Simulation summary

ordered AlSe0.5S0.5 (P-3m1), freestanding sheet, 2L | RPBE+D3 | VBM depth below vacuum: 5.59 eV
anti-K2NiF4-type Ca4Bi2O(100), slab thickness = 9.4 Å | r2SCAN | VBM depth below vacuum: 3.08 eV
Al3P2As (P3m1), (11-20) surface, 9.8 Å film | HSE06 | VBM depth below vacuum: 6.05 eV
hexagonal germanium dioxide(0001), slab thickness = 9.6 Å | HSE06@PBE | VBM depth below vacuum: 9.65 eV
scheelite-type zirconium silicate(001), slab thickness = 10.6 Å | PBE | VBM depth below vacuum: 7.37 eV
CSi3(11-20) (P3m1), slab thickness = 3.4 Å | PBE+D3(BJ) | VBM depth below vacuum: 4.59 eV
beta-cesium chloride(001), slab thickness = 10.3 Å | PBE+D3 | VBM depth below vacuum: 5.37 eV; vs observed: CsCl (Pm-3m): ionisation energy = 7.71 eV (photoelectric threshold)
ordered ZnS0.75Te0.25(11-20) (P3m1), slab thickness = 9.8 Å | r2SCAN | VBM depth below vacuum: 5.50 eV
cesium oxide (Cs2O) (R-3m), (11-20) surface, slab thickness = 8.5 Å | PBE | VBM depth below vacuum: 2.04 eV
Mg5ZnO6(100) (C2/m), slab thickness = 19.0 Å | PBEsol | VBM depth below vacuum: 4.98 eV
TiSi2O6 (C2/c), (001) surface, 5.0 Å film | PBE | VBM depth below vacuum: 7.26 eV
SnPtS4 (C2/m), freestanding sheet, thickness 1 layer | HSE06@PBE | VBM depth below vacuum: 6.84 eV
BaThTe4(110) (C2/m), slab thickness = 17.1 Å | r²SCAN+D4 | VBM depth below vacuum: 4.73 eV
gamma-CuI (F-43m), (110) surface, 4.2 Å film | HSE06+D3(BJ) | VBM depth below vacuum: 5.48 eV; vs observed: CuI (F-43m): ionisation energy = 5.2 eV
In2SeS (R3m), sheet, 1 layer | HSE06@PBE (remark: doubtful) | VBM depth below vacuum: 6.78 eV
In2GaAlO6 (R-3), (11-20) surface, 10.5 Å film | PBEsol | VBM depth below vacuum: 6.64 eV